bare Ir(111), surface Ir atom (bonded to 9 Ir, and to N of the adsorbate; 0.3 Å above the adsorbate-free surface's top heavy atom; one of 3 alike) beside intact adsorbed ZrCp(NMe2)3, coverage 0.98 per nm² by PBEsol ΔSCF on r²SCAN+rVV10 geometries (remark: its lab check passed, but had no case like this; at best metastable, as a reacted form is lower) -> E$_{B}$(Ir 4f7/2) (E$_{F}$ = 0, calibrated to one experimental line) 60.62 eV, Ir 4f7/2 binding energy shift relative to the substrate peak -0.19 eV